Sr2PdGa3 (P63/mmc); PBEsol+DMFT; calculated band gap E_g: 0.00 eV